{"compound": "In2PSb", "space_group": "I-42d", "method": "r2SCAN+rVV10", "bulk modulus [GPa]": 57}
{"compound": "O24Te7W", "space_group": "R-3", "method": "HSE06", "calculated band gap [eV]": 2.99}